r²SCAN-D4//ωB97X-D3(BJ) gives the gas-phase ligand-exchange reaction TaH3I2 + SiH4 → TaH4I + SiH3I (remark: not checked against measurements) an enthalpy change of the reaction at 298 K of 121.3 kJ/mol. PW6B95-D3(BJ)//ωB97X-D3(BJ) gives the vapor-phase addition of H2O to the tungsten complex W((CH3)3CN)2(N(CH3)2)2 to form W((CH3)3CNH)((CH3)3CN)(N(CH3)2)2(OH) (remark: not checked against measurements) an enthalpy change of the reaction at 298 K of -44.8 kJ/mol. CCSD(T)//ωB97X-D3(BJ) gives the gas-phase protolysis Pt(CH3)2CpCl + HCl → Pt(CH3)CpCl2 + CH4 (remark: the same calculation in ωB97M-V missed its lab check on transition metals' reaction enthalpies) an enthalpy change of the reaction at 298 K of -41.5 kJ/mol. ωB97M-V//ωB97X-D3(BJ) gives RhH(CO)3 + N2H4 → RhH(NH2)2(CO)3 (gas phase, oxidative addition) (remark: this method missed its lab check on transition metals' reaction enthalpies) an enthalpy change of the reaction at 298 K of -1.4 kJ/mol, a reaction free energy ΔG at 100 °C and 1 bar of 55.3 kJ/mol, a reaction free energy ΔG at 200 °C and 1 bar of 70.6 kJ/mol, a reaction free energy ΔG at 300 °C and 1 bar of 85.6 kJ/mol and a reaction free energy ΔG at 400 °C and 1 bar of 100.4 kJ/mol.